Compound, Space group, Method, Result
Sn₂WO₅, P2₁/c, "at 0 K, the Pockels tensor", maximum r_ij^S 0.00 pm/V; best-direction ratio of clamped n³r to the dielectric constant along the field 0.00 pm/V; largest product of refractive index cubed and clamped Pockels coefficient 0.00 pm/V
ZnBeTe2, I-42d, "at 0 K, r²SCAN", maximum r_ij^S 2.07 pm/V; maximum clamped electro-optic figure of merit n³r 41.7 pm/V; maximum clamped EO figure of merit n³r/ε_r (ε_r in the field direction) 4.40 pm/V